According to r2SCAN+U, Mo3La2O12 in C2/c, #15 (temperature: 900, carriers: electrons, doping: 19) has an effective polar optical phonon energy of 47 meV and a longitudinal modulus M passed to AMSET of 98 GPa.

At the DFT (r2SCAN) level, AlCd2AgSe4 in Pmn2_1, #31 (temperature: 300, carriers: holes, doping: 19) shows an effective polar optical phonon energy of 25 meV and a longitudinal modulus M passed to AMSET of 76 GPa.

At the DFT (r2SCAN) level, SnBe2GeAs4 in I-4, #82 (temperature: 900, carriers: electrons, doping: 19) shows an effective polar optical phonon energy of 31 meV and a longitudinal modulus M passed to AMSET of 140 GPa.

At the phonons at Γ and the response to a field (r2SCAN+rVV10) level, Bi2OSe2 in P4/nmm, #129 (temperature: 600, carriers: holes, doping: 19) shows an effective polar optical phonon energy of 21 meV.

At the phonons at Γ and the response to a field (r2SCAN) level, SnCa3Se4 in P4/mmm, #123 shows an effective polar optical phonon energy of 19 meV.

At the DFT (r2SCAN) level, stannite Cu2CdSiTe4 in I-42m (temperature: 600, carriers: electrons, doping: 19) shows an effective polar optical phonon energy of 19 meV and a longitudinal modulus M passed to AMSET of 85 GPa.

According to DFT (r2SCAN), Mg2Ge2As3P in C2, #5 (temperature: 900, carriers: electrons, doping: 19) has an effective polar optical phonon energy of 40 meV and a longitudinal modulus M passed to AMSET of 103 GPa.

At the phonons at Γ and the response to a field (r2SCAN+U) level, 2H-NiBaO3 shows an effective polar optical phonon energy of 30 meV.